- rutile TiO2 with 3 B for Ti and 1 interstitial B in 12 formula units, lowest arrangement found, stress-free, space group P1, the ideal rutile cell's axes a ≤ b: PBEsol on r²SCAN+rVV10 geometries (remark: not checked against measurements; the rutile cell is partly reconstructed; the rutile cell can't hold a distortion that may lower it) mean Born effective charge of Ti along a 5.60 e, mean Born effective charge of Ti along b 5.42 e, mean Born effective charge of Ti along c 6.21 e, mean Born effective charge of B along a 3.02 e, mean Born effective charge of B along b 1.74 e, mean Born effective charge of B along c 3.96 e